- Hf2PtS4Te2 (P3m1), cell parameters taken from Hf2ZrS4Te2: HSE06+D3(BJ) electronic DOS in a window of about ±0.2 eV centered on the Fermi energy 0.084 states/eV per atom
- BaFGe (R-3m): DFT-r2SCAN electronic DOS in a window of about ±0.2 eV centered on the Fermi energy 0.093 states/eV per atom
- Au5Cd (P-62m): r²SCAN+D4 electronic DOS in a window of about ±0.2 eV centered on the Fermi energy 0.267 states/eV per atom
- Mn4SiV3 (Pmmm): DFT-PBEsol electronic DOS in a window of about ±0.2 eV centered on the Fermi energy 0.693 states/eV per atom, spin polarization ratio near the Fermi energy -29.31 %, maximum spin magnetic moment on a single atom 0.360 μB
- Mo2Ni (I4/mcm): DFT-r2SCAN electronic DOS in a window of about ±0.2 eV centered on the Fermi energy 0.993 states/eV per atom
- CuSe2Sr (Cmcm), -2.4% isotropic strain within the (001) plane: DFT-HSE06 electronic DOS in a window of about ±0.2 eV centered on the Fermi energy 0.090 states/eV per atom
- α-Cl4Mo, cell parameters taken from NbCl4: MS-B86bl electronic DOS in a window of about ±0.2 eV centered on the Fermi energy 0.392 states/eV per atom, spin polarization ratio near the Fermi energy 99.68 %, maximum spin magnetic moment on a single atom 0.810 μB
- As5BGa2In2 (R3m): DFT (LDA) electronic DOS in a window of about ±0.2 eV centered on the Fermi energy 0.035 states/eV per atom
- Sc3GeN (Pm-3m): DFT-PBEsol electronic DOS in a window of about ±0.2 eV centered on the Fermi energy 0.568 states/eV per atom
- FeIr4Si2 (R-3m): DFT-PBEsol electronic DOS in a window of about ±0.2 eV centered on the Fermi energy 0.503 states/eV per atom, spin polarization ratio near the Fermi energy -25.21 %, maximum spin magnetic moment on a single atom 2.898 μB, magnetocrystalline anisotropy energy (MAE, easy axis positive) 0.168 meV atom⁻¹, magnetocrystalline anisotropy energy density (positive for an easy axis) 1.955 MJ/m³, orbital moment m_orb of the most strongly magnetic element 0.103 μB
- Mn2V2W (R-3m), cell parameters taken from V2WMo2: DFT-r2SCAN (remark: doubtful) electronic DOS in a window of about ±0.2 eV centered on the Fermi energy 0.767 states/eV per atom, spin polarization ratio near the Fermi energy -16.56 %, maximum spin magnetic moment on a single atom 3.526 μB
- Cr3Se2Te2 (C2/m): r²SCAN+rVV10 electronic DOS in a window of about ±0.2 eV centered on the Fermi energy 0.353 states/eV per atom, spin polarization ratio near the Fermi energy 99.72 %, maximum spin magnetic moment on a single atom 3.616 μB
- ordered SrMn2Si1.5Ge0.5 (Amm2), under 8 GPa: HSEsol electronic DOS in a window of about ±0.2 eV centered on the Fermi energy 0.394 states/eV per atom, spin polarization ratio near the Fermi energy 5.00 %, maximum spin magnetic moment on a single atom 3.403 μB
- NiPt5 (Cmmm): DFT-r2SCAN electronic DOS in a window of about ±0.2 eV centered on the Fermi energy 1.308 states/eV per atom, spin polarization ratio near the Fermi energy -32.08 %, maximum spin magnetic moment on a single atom 1.072 μB
- AsCHf2 (P63/mmc), +2% isotropic strain within the (0001) plane: HISS electronic DOS in a window of about ±0.2 eV centered on the Fermi energy 0.328 states/eV per atom, energy relative to the unstrained structure 12.37 meV atom⁻¹, half-trace of the in-plane stress tensor (compression negative) 6.382 GPa
- La4S4Se (C2/m): DFT-r2SCAN electronic DOS in a window of about ±0.2 eV centered on the Fermi energy 0.474 states/eV per atom